| Crystal | Symmetry | System | Method | Remark | Result |
|---|---|---|---|---|---|
| zinc-blende AlAs | - | diffusion of interstitial vanadium, 2+ charge state, unpaired electrons: 3 | HSE06 | - | migration energy (Em) for three-dimensional transport 1.80 eV |
| zinc-blende BN | - | diffusion of N-site C via N vacancies, neutral charge state | r2SCAN | this method missed its lab check | migration energy barrier for 3D percolation 7.31 eV |
| SiGe | - | F migration by the interstitial mechanism, ordered zinc-blende, charge -1 | r2SCAN | not checked against measurements | migration energy barrier for 3D percolation 0.91 eV |
| wurtzite BeO | - | diffusion of O-site N via O vacancies, 1- charge state | RPA+ on r2SCAN's orbitals | At the highest saddle the closed shell isn't the lowest electronic state; this method missed its lab check | energy barrier for diffusion within the (0 0 1) plane 5.35 eV |
| InP | F-43m | Hf migration by the interstitial mechanism, zinc-blende, charge +4 | r2SCAN | - | migration energy (Em) for three-dimensional transport 2.47 eV |
| β-Ga2O3 | - | diffusion of interstitial Ni, 1+ charge state, unpaired electrons: 1 | r2SCAN | - | ΔEm ([0 1 0] direction) 0.08 eV; (2 0 -1) in-plane migration barrier (upper bound) 1.36 eV; upper bound on the 3D migration barrier 1.66 eV |
| rutile SnO2 | - | V_O migration, 2+ charge state | RPA+ on HSE06's orbitals | not checked against measurements | Em (shortest jump, 2.61 Å) 0.97 eV |
| diamond-cubic Si | - | diffusion of Si-site O via Si vacancies, neutral charge state, unpaired electrons: 2 | RPA+ on HSE06's orbitals | If the spin changes on the way, to 0 unpaired electrons, the barrier in r2SCAN could be as low as 1.97 eV; If the spin changes on the way, to 0 unpaired electrons, the barrier in HSE06 could be as low as 2.16 eV; In r2SCAN, in the smaller cell, this record's own spin lies at only 1.89 eV at the highest saddle of the path with 0 unpaired electrons; The program warned of gap_may_close and lost_moment; this method missed its lab check | migration energy barrier for 3D percolation 2.31 eV |